compound  space group  system  theory  electron affinity χ [eV]
scheelite-type ScVO$_4$  I4$_1$/a  (001)-oriented surface, 5.3 Å thick film  PBEsol  4.89